With DFT-LDA, we obtain for GeSb2Te4 (No. 160) a V/N of 29.4 A^3/atom.